DFT results

* BeZn₄SeTe₄ (space group Imm2), (001) in-plane biaxial strain of -1.5%: PBEsol εs 11
* BeZn₂S₂Se (space group I4̄m2): PBEsol εs 9